Calculated properties

[DFT (r2SCAN)] Ba₅Ca [Amm2]: unit cell dimension a = 7.251 Å, b = 4.384 Å, c-axis length = 23.16 Å, D_calc = 3.278 g/cc, average nearest-neighbor distance = 4.330 Å, shortest interatomic distance = 4.300 Å
[DFT (r2SCAN)] TlSe-type InGaSe2 [I4/mcm], Hg substituting for Ga, 1 in 8: unit cell dimension a = 8.138 Å, c-axis length = 6.213 Å, ⟨dNN⟩ (dopant site, 4-fold coordination) = 2.656 Å, ΔV/V (per-atom volumes) = -0.454 %